Relaxed structures from a DFT study of these cases:
- bulk polar (Pca21) Hf0.5Zr0.5O2; ordered alloy, stress-free
- bulk bcc Mo; stress-free
- a shorted capacitor of polar (Pca21) Hf0.5Zr0.5O2 (001) between Mo(110) electrodes; 8 cation planes thick, ordered alloy, bcc Mo strained to fit the film, abrupt single-domain model

They can include metastable forms, forms that only their symmetry keeps from distorting, and reference structures, such as a clean host or a free molecule. Many lattices were held, and may come from another functional. Learned potentials proposed many of the starting structures, and made any amorphous part.

A periodic stack of film and electrode (24 Hf, 44 Mo, 96 O, 11 W and 24 Zr atoms), relaxed in r2SCAN+rVV10 with its third lattice vector free:
199
Lattice="5.2453 0 0 0.0046 15.1053 0 2.5319 -2.8308 31.6691" pbc="T T T"
Hf 5.119 4.994 0.054
O 0.786 1.585 0.568
O 3.399 5.975 0.624
O 3.397 11.022 0.643
O 0.769 11.626 0.723
O 3.465 0.956 0.768
O 0.823 6.597 0.8
O 1.432 3.954 1.086
O 4.023 8.577 1.136
O 4.066 3.591 1.194
O 1.384 9.069 1.154
O 4.025 13.61 1.177
O 1.381 14.109 1.178
Hf 5.429 2.568 2.436
Zr 2.81 -0.103 2.511
Zr 2.778 4.988 2.459
Hf 5.425 7.676 2.483
Zr 2.794 10.031 2.453
Hf 5.43 12.679 2.472
O 1.943 1.629 3.125
O 4.581 0.913 3.206
O 4.551 5.966 3.153
O 1.929 6.677 3.194
O 4.571 10.994 3.177
O 1.948 11.724 3.172
O 3.849 3.597 3.696
O 1.2 3.973 3.659
O 3.862 8.639 3.701
O 1.229 9.041 3.713
O 3.888 13.646 3.737
O 1.236 14.056 3.735
Hf 5.092 -0.094 5.022
Zr 2.471 2.602 4.986
Hf 5.084 4.949 4.971
Zr 2.468 7.65 5.01
Hf 5.087 9.99 4.999
Zr 2.467 12.676 5.029
O 3.32 0.88 5.663
O 0.699 1.618 5.682
O 3.331 5.921 5.654
O 0.691 6.656 5.681
O 3.326 10.955 5.672
O 0.695 11.694 5.701
O 4.042 3.574 6.233
O 1.397 3.986 6.217
O 4.04 8.615 6.248
O 1.392 9.026 6.25
O 4.038 13.644 6.274
O 1.394 14.057 6.274
Zr 2.808 -0.075 7.548
Hf 5.429 2.618 7.511
Zr 2.805 4.96 7.512
Hf 5.429 7.655 7.518
Zr 2.804 10 7.536
Hf 5.434 12.693 7.546
O 4.584 0.907 8.208
O 1.954 1.658 8.172
O 4.577 5.944 8.197
O 1.955 6.692 8.166
O 4.583 10.98 8.211
O 1.957 11.73 8.194
O 3.88 3.581 8.766
O 1.236 3.995 8.761
O 3.884 8.619 8.777
O 1.236 9.03 8.778
O 3.89 13.651 8.804
O 1.246 14.068 8.81
Zr 2.467 2.603 10.047
Hf 5.086 4.945 10.031
Zr 2.469 7.645 10.044
Hf 5.091 9.992 10.05
Hf 5.083 -0.091 10.07
Zr 2.467 12.688 10.082
O 3.307 0.866 10.699
O 5.924 1.639 10.701
O 3.315 5.909 10.687
O 5.929 6.668 10.7
O 3.311 10.943 10.691
O 5.93 11.712 10.731
O 4.033 3.572 11.297
O 1.385 3.99 11.294
O 4.029 8.613 11.306
O 1.391 9.027 11.299
O 4.031 13.639 11.34
O 1.383 14.07 11.353
Hf 5.43 7.654 12.542
Zr 2.822 -0.07 12.611
Hf 5.431 2.606 12.557
Zr 2.809 4.948 12.558
Zr 2.807 10.006 12.576
Hf 5.447 12.695 12.601
O 4.627 0.857 13.198
O 1.985 1.696 13.158
O 4.59 5.927 13.206
O 1.956 6.695 13.175
O 4.623 10.933 13.19
O 1.993 11.765 13.195
O 3.887 3.558 13.825
O 1.238 4.005 13.83
O 3.9 8.591 13.845
O 1.252 9.024 13.818
O 1.273 -1.019 13.918
O 3.924 13.623 13.879
Hf 5.07 -0.081 15.123
Zr 2.422 2.646 15.083
Hf 5.051 4.944 15.068
Zr 2.455 7.589 15.058
Hf 5.078 9.953 15.054
Zr 2.463 12.702 15.134
O 3.261 0.866 15.571
O 5.902 1.674 15.62
O 3.254 5.847 15.636
O 3.322 10.926 15.611
O 5.916 11.725 15.643
O 5.888 6.656 15.729
O 1.361 8.926 16.341
O 3.951 -1.381 16.422
O 3.988 3.541 16.384
O 6.528 4.056 16.404
O 3.96 8.643 16.428
O 6.554 -1.097 16.566
Hf 5.275 12.559 17.543
Zr 2.766 0.082 17.561
Hf 5.433 2.64 17.571
Hf 5.384 7.659 17.553
Zr 2.708 9.994 17.569
Zr 2.841 4.787 17.66
O 4.759 0.76 17.924
O 2.138 2.012 17.883
O 6.008 10.715 17.996
O 3.346 11.872 18.028
O 4.109 6.249 18.104
O 1.479 6.296 18.471
W 4.908 0.747 19.978
W 2.129 2.231 19.979
W 5.985 10.413 19.998
W 6.577 7.702 20.143
W 3.202 11.855 20.054
W 4.453 3.567 20.176
W 6.782 4.927 20.156
W 4.075 6.328 20.179
W 3.659 9.063 20.19
W 2.609 -0.541 20.313
W 5.51 13.207 20.32
Mo 6.431 0.2 22.339
Mo 3.555 1.535 22.324
Mo 5.939 2.858 22.274
Mo 3.065 4.247 22.302
Mo 5.481 5.639 22.318
Mo 2.618 6.987 22.308
Mo 5.037 8.397 22.304
Mo 2.166 9.773 22.281
Mo 4.545 11.116 22.321
Mo 6.921 12.454 22.339
Mo 4.051 -1.215 22.355
Mo 5.476 -1.909 24.513
Mo 2.605 -0.54 24.515
Mo 5.001 0.841 24.499
Mo 2.156 2.221 24.499
Mo 4.531 3.583 24.509
Mo 6.911 4.934 24.499
Mo 4.057 6.313 24.493
Mo 6.448 7.7 24.49
Mo 3.577 9.053 24.476
Mo 5.963 10.435 24.486
Mo 3.114 11.815 24.487
Mo 4.992 8.363 26.644
Mo 2.176 9.751 26.649
Mo 4.544 11.115 26.644
Mo 4.046 -1.208 26.712
Mo 6.429 0.113 26.721
Mo 3.548 1.493 26.67
Mo 5.928 2.87 26.697
Mo 3.101 4.301 26.723
Mo 5.475 5.655 26.702
Mo 2.598 7 26.714
Mo 6.902 12.511 26.692
Mo 4.635 3.521 28.725
Mo 5.937 10.326 28.687
Mo 3.197 11.866 28.702
Mo 7.448 2.204 28.784
Mo 6.408 7.777 28.783
Mo 5.529 -2.03 28.933
Mo 4.972 0.707 28.887
Mo 6.901 4.834 28.946
Mo 4.066 6.488 28.902
Mo 3.486 9.045 28.897
Mo 2.486 -0.705 28.96
O 3.861 2.155 30.142
O 6.669 0.885 30.274
O 5.903 6.348 30.269
O 3.251 10.627 30.404
O 5.842 11.475 30.442
O 3.16 5.506 30.479
Zr 4.968 4.818 31.602
Hf 7.6 7.165 31.623
Zr 4.957 9.876 31.614
Hf 7.59 12.146 31.589
Zr 5.105 -0.306 31.659

A periodic stack of film and electrode (24 Hf, 44 Mo, 96 O, 11 W and 24 Zr atoms), relaxed in r2SCAN+rVV10 with its third lattice vector free:
199
Lattice="5.2453 0 0 0.0046 15.1053 0 -2.3249 -5.4902 31.6809" pbc="T T T"
Hf 5.119 5.014 0.047
O 0.779 1.599 0.577
O 3.404 5.988 0.627
O 3.396 11.034 0.646
O 0.774 11.644 0.743
O 3.461 0.968 0.762
O 0.836 6.603 0.796
O 1.424 3.968 1.086
O 4.028 8.595 1.123
O 1.389 9.082 1.143
O 4.057 3.607 1.18
O 4.021 13.623 1.162
O 1.377 14.127 1.161
Hf 0.174 2.587 2.427
Zr 2.77 5.007 2.447
Zr 2.788 10.047 2.438
Zr 2.799 -0.09 2.491
Hf 0.175 7.697 2.464
Hf 0.177 12.703 2.461
O 1.933 1.643 3.123
O 4.569 0.937 3.204
O 4.542 5.991 3.153
O 1.919 6.687 3.198
O 4.559 11.022 3.185
O 1.937 11.732 3.182
O 3.838 3.622 3.688
O 1.189 3.989 3.657
O 3.852 8.66 3.695
O 1.218 9.052 3.706
O 3.875 13.67 3.727
O 1.225 14.072 3.725
Hf -0.162 -0.071 5.008
Zr 2.462 2.622 4.972
Hf -0.17 4.971 4.962
Zr 2.46 7.667 4.999
Hf -0.166 10.008 4.987
Zr 2.461 12.692 5.015
O 3.313 0.905 5.661
O 0.694 1.635 5.682
O 3.326 5.947 5.661
O 0.686 6.669 5.689
O 3.328 10.982 5.689
O 0.695 11.7 5.713
O 4.036 3.597 6.227
O 1.391 4.004 6.213
O 4.036 8.636 6.247
O 1.387 9.039 6.246
O 1.386 -1.035 6.26
O 4.034 13.667 6.262
Zr 2.795 -0.049 7.532
Hf 0.175 2.64 7.503
Zr 2.795 4.977 7.507
Hf 0.173 7.667 7.513
Zr 2.793 10.011 7.528
Hf 0.176 12.709 7.53
O 4.576 0.928 8.197
O 1.941 1.677 8.173
O 4.562 5.966 8.205
O 1.941 6.704 8.176
O 4.559 11.013 8.242
O 1.933 11.726 8.217
O 3.868 -1.43 8.788
O 1.223 -1.028 8.787
O 3.868 3.601 8.765
O 1.223 4.015 8.763
O 3.866 8.64 8.782
O 1.222 9.041 8.78
Hf -0.168 -0.062 10.049
Zr 2.45 2.632 10.045
Hf -0.174 4.965 10.036
Zr 2.454 7.648 10.048
Hf -0.161 9.998 10.044
Zr 2.47 12.701 10.061
O 3.292 0.886 10.672
O 0.671 1.659 10.705
O 3.3 5.924 10.693
O 0.664 6.691 10.708
O 3.34 10.985 10.758
O 0.707 11.684 10.785
O 4.033 -1.444 11.321
O 1.387 -1.036 11.303
O 4.016 3.591 11.304
O 1.37 4.017 11.302
O 4.031 8.636 11.316
O 1.385 9.035 11.314
Zr 2.796 -0.028 12.571
Hf 0.179 2.65 12.567
Zr 2.8 4.965 12.581
Hf 0.174 7.663 12.566
Zr 2.795 9.992 12.573
Hf 0.193 12.71 12.578
O -0.629 0.885 13.16
O 1.974 1.722 13.159
O -0.659 5.94 13.202
O 1.962 6.739 13.162
O 1.953 11.715 13.28
O -0.712 11.045 13.393
O 1.253 -1.032 13.812
O 3.885 3.574 13.84
O 1.235 4.038 13.845
O 3.905 -1.432 13.851
O 3.872 8.644 13.854
O 1.229 9.054 13.865
Hf -0.166 -0.035 15.05
Zr 2.543 -2.423 15.079
Zr 2.413 2.668 15.113
Hf -0.21 4.968 15.099
Zr 2.416 7.59 15.086
Hf -0.183 9.956 15.122
O 3.265 0.877 15.556
O 0.63 1.706 15.596
O 3.211 5.841 15.593
O 0.606 6.72 15.689
O 0.864 11.606 15.812
O 3.559 11.133 16.087
O 1.405 -1.057 16.266
O 3.95 3.559 16.406
O 1.244 4.077 16.414
O 3.927 8.613 16.374
O 4.03 -1.383 16.462
O 1.329 8.991 16.456
Hf 0.295 -2.382 17.463
Zr 2.777 0.087 17.543
Hf 0.15 2.637 17.586
Hf 0.092 7.695 17.634
Zr 2.784 4.824 17.676
Zr 2.755 9.902 17.656
O 2.07 1.974 17.863
O -0.581 0.811 17.979
O -1.071 6.162 18.059
O 1.522 6.38 18.415
O 1.807 11.547 18.377
O 1.277 -1.022 18.703
Mo 2.072 2.33 20.004
Mo 0.771 10.418 20.03
Mo 3.106 -3.206 20.145
Mo -0.443 0.932 20.107
Mo 1.366 7.749 20.124
Mo -0.835 3.626 20.189
Mo 1.486 4.985 20.157
Mo -1.167 6.389 20.164
Mo 3.749 9.097 20.154
Mo 0.078 -1.854 20.319
Mo 2.482 -0.471 20.357
Mo 1.624 -2.582 22.334
Mo 1.1 0.243 22.335
Mo 3.497 1.602 22.302
Mo 0.665 2.937 22.298
Mo 3.024 4.317 22.289
Mo 0.197 5.703 22.293
Mo 2.59 7.067 22.286
Mo -0.246 8.442 22.288
Mo 2.12 9.835 22.27
Mo -0.726 11.18 22.293
Mo -1.263 -1.167 22.366
Mo 3.055 -3.245 24.504
Mo 0.198 -1.866 24.501
Mo 2.57 -0.472 24.514
Mo -0.309 0.903 24.526
Mo 2.091 2.277 24.502
Mo -0.771 3.632 24.473
Mo 1.623 5.001 24.48
Mo -1.237 6.371 24.475
Mo 1.157 7.76 24.46
Mo -1.698 9.133 24.458
Mo 0.67 10.482 24.48
Mo 0.17 5.675 26.64
Mo 2.593 7.065 26.628
Mo -0.288 8.426 26.635
Mo -0.776 -3.908 26.695
Mo 1.61 -2.591 26.721
Mo -1.26 -1.214 26.686
Mo 1.131 0.178 26.695
Mo -1.716 1.612 26.724
Mo 0.66 2.962 26.715
Mo 3.03 4.318 26.723
Mo 2.078 9.819 26.678
W -0.195 0.838 28.729
W 1.095 7.658 28.707
W -1.666 9.157 28.705
W 2.633 -0.47 28.794
W 1.576 5.099 28.781
W 0.673 -4.701 28.92
W 2.956 -3.39 28.943
W 0.143 -2.004 28.894
W -0.781 3.758 28.9
W -1.326 6.375 28.906
W 2.093 2.159 28.963
O -0.949 -0.537 30.152
O 1.873 -1.788 30.261
O 1.051 3.697 30.263
O -1.635 7.964 30.415
O 0.974 8.829 30.436
O -1.73 2.875 30.508
Zr 0.119 2.163 31.589
Hf 2.752 4.547 31.624
Zr 0.09 7.211 31.598
Hf 2.726 9.515 31.589
Zr 0.23 -2.96 31.663
